At the HSE06 on r²SCAN geometries level, an H atom (of a hydroxyl; nearest O at 0.972 and 2.23 Å; its O has Zn at 1.99 Å (which has 4 O), Zn at 2.00 Å (4 O), In at 2.32 Å (4 O)) at interstitial H (charge -1; as a hydroxyl; nearest metals Zn at 2.3 Å, Zn at 2.5 Å, Zn at 2.6 Å, In at 2.7 Å and Ga at 3.3 Å) in amorphous InGaZnO4 (a-InGaZnO4) (remark: such values missed their lab check, which had only other elements; a learned potential made the glass; it may ionize in a larger cell; metals trap two of the electrons, and in HSE06 such forms are almost never as stable as charge +1) shows a nuclear quadrupole coupling constant C_Q of ²H of 0.287 MHz and a ηQ of 0.03.